Calculated properties

Task: estimate the one-shot HSE06 on r2SCAN+rVV10 orbitals and geometries result for a freestanding Hf0.5Zr0.5O2 membrane with (100) faces and 8 cation layers, derived from the tetragonal P42/nmc polymorph (indices based on a 3.6 × 3.6 × 5.2 Å unit cell, layered Hf/Zr ordering, 3 adsorbed NH3 per face, 37 Å² surface cell) (remark: not checked against measurements; the bare film is only metastable; some molecules are loosely bound and turn easily; sensitive to the arrangement of H).
Answer: change in ionisation energy from the bare film (from the bulk band edge, mean of both faces) -1.72 eV

Task: estimate the r2SCAN+rVV10 result for a free-standing (110) film of 6 cation layers cut from tetragonal (P42/nmc) ZrO2 (indexed on a 3.6 × 3.6 × 5.2 Å cell, with 2 × (O replaced by NH) on each face per 26 Å² cell) (remark: not checked against measurements; the bare film is only metastable; it may have no barrier to the lower form; sensitive to the arrangement of H; only metastable).
Answer: change in ionisation energy from the bare film (from the bulk band edge, mean of both faces) -1.90 eV